PBEsol ΔSCF on r²SCAN+rVV10 geometries run on clean NiSi(010) surface (indexed in Pnma with b as the shortest axis), surface Ni atom (bonded to H and 3 Si, and to Si of the adsorbate; 0.2 Å above the adsorbate-free surface's top heavy atom) beside intact adsorbed SiH2, coverage 0.89 per nm² (remark: its lab check passed, but had no case like this; the thin slab distorts; the surface is metastable, as it has a lower form; at best metastable, as a reacted form is lower; a bond of the surface opens) finished: core-level Ni 2p3/2 binding-energy shift (relative to the substrate's own line) = -0.85 eV
PBEsol ΔSCF on r²SCAN+rVV10 geometries run on clean (111) surface of nickel, surface Ni atom (bonded to H and 9 Ni; level with the adsorbate-free surface's top heavy atom; one of 4 alike) beside the adsorbed product of the step H2 → H* + H* (H2 dissociates at a bond to H), coverage 1.20 per nm² (remark: the product may have lower forms; about the mean of a spin-split line) finished: core-level Ni 2p3/2 binding-energy shift (relative to the substrate's own line) = -0.22 eV